Calculated properties

SnPt$_{3}$S$_{2}$Se$_{6}$, freestanding sheet, uniaxial ε = -1.6% along the shortest lattice translation by DFT (PBEsol) => theoretical bandgap 0.77 eV
ScAlO$_{3}$ (No. 155), under 2 GPa pressure by DFT (PBE) => theoretical bandgap 4.45 eV
Rb2PbSnBr6 (P4/mmm), on the lattice of Rb2PbSnI6 by DFT (PBE) => theoretical bandgap 1.67 eV
BiMn$_{2}$ScO$_{6}$ (No. 146), -1.6% isotropic strain within the (0001) plane by hybrid DFT (HSE06) => theoretical bandgap 0.80 eV
Fe$_{5}$Co$_{2}$Pd$_{2}$Ni (No. 38), +2% [100] uniaxial strain by DFT (PBEsol) => theoretical bandgap 0.00 eV
Rb$_{2}$MnTe$_{2}$ (No. 72), -1.5% isotropic strain within the (001) plane by DFT (PBEsol) => theoretical bandgap 0.72 eV
BiSb$_{3}$SeTe$_{5}$ (No. 8), -3% isotropic strain within the (100) plane by r2SCAN+rVV10 => theoretical bandgap 0.00 eV
Ba2LaTaO6 (R-3) by GW (G₀W₀@PBE) => theoretical bandgap 5.06 eV